DFT results

| Formula | Space group | System | Method | Remark | Result |
|---|---|---|---|---|---|
| CaS4Sb2 | P1 | neutral interstitial S (S_{i}), 28-atom cell, chemical potentials of the pure elements | DFT (PBEsol) | - | energy of formation 0.41 eV |
| Hf2Rh3Ti | P4/mmm | (110) surface, 8.7 Å thick film | r2SCAN meta-GGA | - | surface energy σ 1.74 J m-2 |
| Ag5Pt7 | Pmm2 | Zn-for-Pt substitution (Zn_{Pt}) (site 1 of 5), 1/21 substitution | DFT (PBEsol) | - | ΔE_sub -0.83 eV |
| AgCl4Cu2 | P-42m | neutral vacancy on the Ag sublattice (V_{Ag}), periodic cell with 28 atoms | PBEsol+DMFT | - | largest paramagnetic-state d-shell local moment at long times 0.005 μB; largest instantaneous d-shell magnetic moment 0.148 μB |
| Nb2Ir9Rh | P4/mmm | - | DFT (PBEsol) | - | K_0 349 GPa |
| Pt2SrZn4 | P42/mnm | neutral interstitial Sr (Sr_{i}), periodic cell with 28 atoms | r²SCAN+SOC | - | average DOS within approximately ±0.4 eV of the Fermi level 0.277 states/eV per atom |
| FeIrRuSi | F-43m | (110) surface, 8.3 Å thick film | HSE06 hybrid DFT | doubtful: it includes the strain energy of another functional's geometry | surface energy σ 2.18 J m-2 |
| Zr7TaAu2C4As2 | Cm | close pair | OFR2 | doubtful: it includes the strain energy of another functional's geometry | pair association energy (negative favors association) 0.004 eV |